Calculated properties

Within rev-vdW-DF2//r²SCAN+rVV10, the reaction SiH3CH3(g) → SiH2CH3* + H* (dissociative adsorption) at the two atoms of one dimer (bare Si and bare Si) on otherwise hydrogen-terminated Si(001) 2x1 surface (in-plane supercell area 2.36 nm²) (remark: not checked against measurements) is found to have an adsorption energy before reaction (negative if bound) of -0.45 eV and a reaction energy (from the separated reactants to the product) of -2.22 eV.
The reaction O-Hf(OiPr)3* + H2O → O-Hf(OH)(OiPr)2* + iPrOH (co-reactant's ligand exchange; following O-H* + Hf(OiPr)4 → O-Hf(OiPr)3* + iPrOH; the grafted Hf is bonded to one O and one OH of the surface) on alpha-cristobalite SiO₂ (101) surface, single silanol coverage 4.9 /nm² (in-plane supercell area 1.63 nm²) was studied in RPBE//r²SCAN+rVV10 (remark: not checked against measurements; the reference surface relaxed to a lower form), where its adsorption energy before reaction (negative if bound) equals -0.30 eV, its reaction energy (from the separated reactants to the separated products) equals -0.22 eV, its reaction energy (from the separated reactants to the adsorbed products, before desorption) equals -0.04 eV and its desorption energy of the gaseous product equals -0.17 eV.